Computed values

When AlGa3AsP3 in R3m is calculated with r2SCAN+D3(BJ), the mixing energy relative to AlGa3P4 and AlGa3As4 in the P-43m structure is 5.264 meV/atom.

When AlGa3As3P in R3m is calculated with GGA-PBE, the mixing energy relative to AlGa3P4 and AlGa3As4 in the P-43m structure is 5.848 meV/atom.